Computed values

r2SCAN meta-GGA gives inverse Heusler Fe2CoGa an energy of formation of -0.12 eV/atom.
r²SCAN+rVV10 predicts that Pb2SbBr in R-3m has an energy of formation of -0.43 eV/atom.
r2SCAN meta-GGA gives orthorhombic Fe3CoB3 in Pmc21 an energy of formation of -0.24 eV/atom.
r²SCAN+rVV10 predicts that tetragonal Ca4PbTe5 in I4/m has an energy of formation of -1.63 eV/atom.